Calculated properties

Q: What does HSE06+SOC give for GaSb/CdSTe (31.25% Te), coherently strained to (110)-oriented InAs?
A: The valence-band offset (GaSb minus CdS0.6875Te0.3125) is 1.27 eV, the calculated bandgap of GaSb is 0.619 eV and the calculated bandgap of CdS0.6875Te0.3125 is 1.28 eV.

Task: estimate the r²SCAN+rVV10 result for Pm-3m RuAl(100) on Ia-3 Y2O3(110), fit 2 (remark: this method failed a lab check: work of separation).
Answer: work per unit area to separate the interface into two free surfaces 2.02 J m⁻²

Task: estimate the r²SCAN+rVV10 with HSE06 band edges result for C2/m Sb2AsS2(20-1) on F-43m InP(100).
Answer: valence-band offset (Sb2AsS2 minus InP) 0.305 eV and conduction-band offset (Sb2AsS2 minus InP) -0.471 eV

Task: estimate the r²SCAN+rVV10 result for Cu(001) on a CaMoO4(001) substrate.
Answer: interlayer distance at the interface 1.95 Å

Task: estimate the r²SCAN with HSE06 band edges result for the PdGe–Si(110) interface.
Answer: E_c − E_F at the interface 0.554 eV and E_F − E_v at the interface 0.565 eV

Q: What does r²SCAN+rVV10 with HSE06 band edges give for a Fm-3m Pt(111) contact on R-3m Sr3V2O8(0001) (remark: this method failed a lab check: a barrier's change between two metals on one substrate)?
A: The E_c − E_F at the interface is 2.46 eV and the E_F − E_v at the interface is 2.77 eV.

Task: estimate the r²SCAN+rVV10 with HSE06 band edges result for a vertical BN/Mo0.25W0.75S2 heterostructure of monolayers.
Answer: conduction-band offset (BN minus Mo0.25W0.75S2) 2.87 eV

Task: estimate the r²SCAN+rVV10 result for Fd-3m ZrMo2(111) on top of Im-3m W(111), lattice match 4.
Answer: work per unit area to separate the interface into two free surfaces 5.29 J m⁻², closest atomic contact across the interface 2.45 Å and V_CPD 0.639 eV

Q: What does r²SCAN+rVV10 give for R32 Ni3Se2(10-11) on top of Pmmn Cu3Al(001), lattice match 2?
A: The work per unit area to separate the interface into two free surfaces is 1.55 J m⁻², the closest atomic contact across the interface is 2.31 Å and the V_CPD is -0.185 eV.

Q: What does r²SCAN with HSE06 band edges give for Ti3Sr/ZrO2 (remark: a learned potential made the glass; doubtful)?
A: The E_F − E_v at the interface is 4.43 eV.

Q: What does r²SCAN+rVV10 give for Fm-3m CoSi2(111) on top of C2/c LuNbO4(22-1)?
A: The closest atomic contact across the interface is 1.69 Å and the dipole potential step across the interface is 1.03 eV.

Task: estimate the r²SCAN+rVV10 result for Au(111) on a TaN-terminated Ta2N(−12−11) substrate.
Answer: reversible work per unit area to separate the interface into two free surfaces 3.07 J m⁻² and interlayer distance at the interface 2.23 Å